With HSE, we obtain for P on O's site in wurtzite ZnO [P63mc] (net spin 0 μB at charge +1 and 1 μB at charge 0) (remark: one charge is never the lowest (negative U); a lower electronic state was found; from an extrapolated curve; such values missed their lab check) an E_rel (q = 0, from the q = +1 geometry) of 2.79 eV.
Calculations on a near-interface V_O at the cation-terminated In0.5Ga0.5As(001)/Al2O3 interface (2.0 Å into the amorphous Al2O3 from interface 1, the upper cation-terminated (001) face of In0.5Ga0.5As against Al2O3, total charge +2, reaction: H in the O vacancy + H on a nearby anion → the vacancy + H2) with HISS + transition-state theory with a kT/h prefactor (remark: one path at one site in one model; not checked against measurements) yield a base-10 logarithm of the zero-point-corrected forward rate in s⁻¹ at 125 °C of -7.1, a base-10 logarithm of the zero-point-corrected forward rate in s⁻¹ at 400 °C of 1.3, a decadic logarithm of the ZPVE-corrected rate constant of the reverse reaction in s⁻¹ at 125 °C of -0.1 and a decadic logarithm of the ZPVE-corrected rate constant of the reverse reaction in s⁻¹ at 400 °C of 5.4.